DFT results

According to LDA, tetragonal ZrSrO2Se (P4/mmm, tetragonal) has a theoretical smallest valence-to-conduction band gap at the same k-point of 2.157 eV. At the GGA-PBE level, Pb2TiHfO6 (Pmm2) (remark: doubtful: it includes the strain energy of another functional's geometry) shows a formation enthalpy of -2.42 eV/atom. At the GGA-PBE level, orthorhombic MnCrEu2Sb4 (Imm2, orthorhombic) (on the lattice of Eu2CrMnBi4) shows a largest atomic spin magnetic moment of 6.782 Bohr magnetons. At the HSE06@PBE level, alpha-SnCN2H5I3 (Amm2, orthorhombic) shows a theoretical smallest valence-to-conduction band gap at the same k-point of 1.267 eV.